Calculated properties

r²SCAN with HSE06 band edges run on indium gallium zinc oxide in No. 160, erbium-on-indium substitution, in the growth that favours it most (remark: further charges may be stable) finished: defect formation energy at mid-gap = 0.40 eV
r²SCAN+rVV10 with HSE06 band edges run on AlGa4Sb5 in No. 160, antisite antimony on the aluminum sublattice, in the growth that favours it most (remark: further charges may be stable) finished: defect formation energy at mid-gap = 1.45 eV